1. Na3Y2CrO6 in C2/m, monoclinic: r2SCAN+U hole mass (at 15° from [10−1]) 4.7 m_e, hole mass (at 16° from [101]) 7.8 m_e, hole mass (along b) 12 m_e
2. Tm2O3 in C2/m: r2SCAN shifted to the HSE06 gap refractive index at long wavelengths 1.94, electronic permittivity 3.76, refractive index at 589 nm 1.97, birefringence at long wavelengths 0.038, birefringence at 589 nm 0.040, Abbe number 50; vs observed: refractive index 2.015 (B, at 589 nm)
3. ordered Mg0.6Zn0.4 in P4_2/mnm, tetragonal: r2SCAN states at the Fermi level 0.34 per eV per atom
4. La2FeZnC in P4/mmm: r2SCAN absorption of a small sphere in water (400 to 700 nm) 21 μm²/μm³, absorption of a small sphere in water (700 to 1350 nm) 6.3 μm²/μm³
5. Sc2ZrCo9 in R-3m, rhombohedral: r2SCAN energy of formation -0.19 eV/atom
6. SrCa3Au2 in Pmc21: r2SCAN calculated band gap with spin-orbit coupling 0.00 eV
7. Ca2Ni3P4 in P-4m2: r2SCAN interband ε2 (3 eV) 10, interband ε2 (5 eV) 7.7
8. BaSrOTe in P4/nmm, tetragonal: r2SCAN+rVV10 volume 29.2 Å³/atom
9. L10 Ni2FeGa in I4/mmm, tetragonal: r2SCAN site moments (Ni) 0.60 μB, site moments (Fe) 3.11 μB
10. LaCdSnH in P4/nmm, tetragonal: r2SCAN sunlight absorbed by an opaque piece 46 %, daylight through a 10 nm film 16 %, width of hyperbolic range 0.00 eV, mean interband ε2 from 800 to 2500 nm 25
11. CsPHS3 in Cm, monoclinic: r2SCAN+rVV10 calculated band gap 2.19 eV
12. CsFeHfS3 in P-1, triclinic: r2SCAN net moment 0.00 μB/atom
13. La4Zn5Ge6 in Cmc2_1, orthorhombic: r2SCAN resistivity times mean free path along worst axis 232 ×10⁻¹⁶ Ω m²
14. Ba3Pd9Sn2 in Immm, orthorhombic: r2SCAN nearest neighbours (Pd–Sn) 2.66 Å, nearest neighbours (Pd–Pd) 2.67 Å, nearest neighbours (Ba–Pd) 3.15 Å
15. Li2B10H10 in P6_422, hexagonal: r2SCAN shifted to the HSE06 gap refractive index at 589 nm (across c) 1.83, refractive index at 589 nm (along c) 1.80
16. Cs2Cd2S3 in C2/m, monoclinic: r2SCAN+rVV10 hole mass (along b) 0.63 m_e, hole mass (at 17° from the normal to the ab plane) 3.8 m_e